clean Cu(111) vs. hydroxylated m-ZrO2(-111) with 4.5 bridging OH/nm², initial uptake of HfCl4 after the inhibitor butylphosphonic acid (100 Pa; a layer with a one-molecule gap in each cell wherever it stays), precursor pressure of 10 Pa by transition-state theory on rev-vdW-DF2//r2SCAN+rVV10 (no better than guessing on published processes) (remark: this method missed its lab check on sticking probabilities; first steps on ideal surfaces, not a film's selectivity; this approach missed its lab check on selectivity; uptake on Cu(111) is rough; uptake on ZrO2 is rough) -> log10 uptake rate on Cu(111) minus log10 uptake rate on ZrO2 at 150 °C -7.9, log10 uptake rate on Cu(111) minus log10 uptake rate on ZrO2 at 250 °C -6.4, log10 uptake rate on Cu(111) minus log10 uptake rate on ZrO2 at 350 °C -5.4